Calculated properties

## N_O defect in a-In-Ga-O (In/Ga = 1/2), O site with Ga–O = 1.84 Å and In–O = 2.11, 2.19 Å before defect formation
DFT-HSE06 results
remark: a learned potential made the glass; not checked against measurements, and a related check on crystals missed; a single hole may be bound too weakly; one site in one model; includes a lasting rearrangement of the glass
donor level (0/+1) below Ec: 0.76 eV
donor level (0/+1) above Ev: 2.29 eV

## a-InGaZnO4 (cooling rate 270 K/ps), Ga atom (bonded to 5 O; 2.41 Å from the defect) at interstitial H (charge -1; as a hydroxyl; nearest metals Zn at 2.4 Å, Ga at 2.4 Å, Ga at 2.8 Å, Ga at 3.4 Å and Ga at 3.6 Å)
HSE06 on r2SCAN geometries results
remark: such values missed their lab check; a learned potential made the glass; metals trap two of the electrons, and in HSE06 such forms are almost never as stable as charge +1; includes a lasting rearrangement of the glass
⁷¹Ga C_Q: 20.3 MHz